Computed values

Bi3Mn4InO14 (space group R32) by r2SCAN+U -> cell volume per atom 11.6 Å³ per atom
Al2C (space group R-3m, #166) by r2SCAN+D4 -> ΔEf 0.10 eV/atom